aqueous conversion of [Co(C4H4O4)(H2O)5] (octahedral, quartet, ligand bound by 1 carboxyl O) to [Co(C4H4O4)(H2O)4] (octahedral, quartet, ligand bound by 2 carboxyl O), balanced by liquid water; ligand, in any protonation state: succinate
functional: LC-ωPBE-D3(BJ)/SMD//B3LYP-D4 with no outer waters
remark: not checked against measurements
standard Gibbs energy change at 25 °C: 6.8 kJ/mol